{"formula": "trigonal In25Se24", "sg": "P-31m, no. 162", "xc": "r²SCAN+rVV10", "bulk modulus [GPa]": 16}
{"formula": "AlPO4", "sg": "R-3", "xc": "r²SCAN+rVV10", "formation energy [eV/atom]": -2.85, "experimental value": "AlPO4 (phase not stated): formation enthalpy = -1733.8 kJ/mol (single crystal, 298 K)"}